At the transition-state theory on ωB97M-V//r2SCAN+rVV10 level, trimethoxy(propyl)silane adsorbed on dimerized Si(100)-(2×1) surface saturated with one H atom per dimer atom (A = 1.18 nm² per cell) (remark: not checked against measurements) shows a log10[k_des,mol (s⁻¹)] at 150 °C of 11.9.

At the transition-state theory on r2SCAN+rVV10 level, bis(cyclopentadienyl)dihydridomolybdenum adsorbed on a full inhibitor layer of aniline (bound by aniline + OH* → C6H6N* + H2O; 4.5 per nm²) on amorphous Al2O3 with 7.2 OH per nm² (1.11 nm² cell) (remark: not checked against measurements; one patch of a glass that a learned potential made; the slab has a lower form; with estimated vibrations) shows a log10[k_des,mol (s⁻¹)] at 150 °C of 12.4.

At the transition-state theory on optB88-vdW//r2SCAN+rVV10 level, tricarbonyl(trimethylenemethane)ruthenium adsorbed on a full inhibitor layer of ethanol (bound by EtOH + OH* → C2H5O* + H2O; 4.7 per nm²) on amorphous Ta₂O₅ with 4.7 OH per 100 Å² of surface (A = 1.27 nm² per cell) (remark: not checked against measurements; one patch of a glass that a learned potential made; the slab has a lower form; with estimated vibrations) shows a log10[k_des,mol (s⁻¹)] at 150 °C of 10.9, a log10[k_des,mol (s⁻¹)] at 250 °C of 12.2 and a log10[k_des,mol (s⁻¹)] at 350 °C of 13.1.

According to transition-state theory on rev-vdW-DF2//r2SCAN+rVV10, bis(ethylcyclopentadienyl)ruthenium adsorbed on a full inhibitor layer of hexamethyldisilazane (bound by SiMe3(NHSiMe3) + H* → SiC3H9* + SiC3H11N; 0.7 per nm²) on methylated amorphous SiO₂ with 2.8 × 10¹⁴ Si-CH₃/cm² and 1.4 × 10¹⁴ OH/cm² (SiOCH model) (A = 1.45 nm² per cell) (remark: not checked against measurements; one patch of a glass that a learned potential made; the slab may have a lower form; with estimated vibrations) has a log10[k_des,mol (s⁻¹)] at 150 °C of 11.9.

According to transition-state theory on optB88-vdW//r2SCAN+rVV10, dicarbonyl(methylcyclopentadienyl)(nitrosyl)molybdenum adsorbed on a full inhibitor layer of acetic acid (bound by AcOH → C2H3O2* + ½ H2; 7.4 per nm²), less one molecule per cell, on bare W(110) (1.48 nm² cell) (remark: not checked against measurements; with estimated vibrations) has a log10[k_des,mol (s⁻¹)] at 150 °C of 11.8 and a log10[k_des,mol (s⁻¹)] at 250 °C of 13.0.

At the transition-state theory on optB88-vdW//r2SCAN+rVV10 level, tetrakis(dimethylamido)hafnium adsorbed on a full inhibitor layer of pivalic acid (bound by tBuCOOH → C5H9O2* + ½ H2; 3.4 per nm²) on clean (111) surface of copper (A = 1.48 nm² per cell) (remark: not checked against measurements; with estimated vibrations) shows a log10[k_des,mol (s⁻¹)] at 150 °C of 10.9 and a log10[k_des,mol (s⁻¹)] at 250 °C of 12.5.

At the transition-state theory on rev-vdW-DF2//r2SCAN+rVV10 level, (cyclopentadienyl)tris(dimethylamido)hafnium adsorbed on a full inhibitor layer of benzotriazole (bound by benzotriazole + NH2* → C6H4N3* + NH3; 3.4 per nm²) on a-Si₃N₄ with 4.3 NH₂/nm² and 4.3 NH/nm² (A = 1.16 nm² per cell) (remark: not checked against measurements; one patch of a glass that a learned potential made; the slab has a lower form; with estimated vibrations) shows a log10[k_des,mol (s⁻¹)] at 150 °C of 12.4.

According to transition-state theory on optB88-vdW//r2SCAN+rVV10, H2 adsorbed on Ru(0001), with a full layer of H in fcc hollows (1.01 nm² cell) (remark: not checked against measurements) has a log10[k_des,mol (s⁻¹)] at 150 °C of 11.6, a log10[k_des,mol (s⁻¹)] at 250 °C of 11.5, a log10[k_des,mol (s⁻¹)] at 350 °C of 11.5 and a log10[k_des,mol (s⁻¹)] at 450 °C of 11.4.

At the transition-state theory on rev-vdW-DF2//r2SCAN+rVV10 level, bis(cyclopentadienyl)ruthenium adsorbed on a full inhibitor layer of acetic acid (bound by AcOH → C2H3O2* + ½ H2; 5.6 per nm²) on pristine (100) surface of TiN (A = 1.78 nm² per cell) (remark: not checked against measurements; with estimated vibrations) shows a log10[k_des,mol (s⁻¹)] at 150 °C of 12.8.

At the transition-state theory on r2SCAN+rVV10 level, tricarbonyl(trimethylenemethane)ruthenium adsorbed on a full inhibitor layer of pyridine (bound by pyridine → C5H4N* + ½ H2; 4.6 per nm²) on clean (110) surface of molybdenum (A = 1.54 nm² per cell) (remark: not checked against measurements; with estimated vibrations) shows a log10[k_des,mol (s⁻¹)] at 150 °C of 12.9.

At the transition-state theory on r2SCAN+rVV10 level, tetrakis(dimethylamido)hafnium adsorbed on a full inhibitor layer of butylamine (bound by BuNH2 + OH* → C4H10N* + H2O; 4.2 per nm²) on amorphous HfO₂ with 6.7 OH per 100 Å² of surface (A = 1.19 nm² per cell) (remark: not checked against measurements; one patch of a glass that a learned potential made; with estimated vibrations) shows a log10[k_des,mol (s⁻¹)] at 150 °C of 11.6.